First-principles data

| Compound | Space group | Theory | Remark | Energy relative to the composition-weighted average of GaAs and GaSb in their F-43m forms [meV/atom] |
|---|---|---|---|---|
| CuAu-ordered Ga2SbAs | No. 115 | HSE03 | doubtful: it includes the strain energy of another functional's geometry | 34.78 |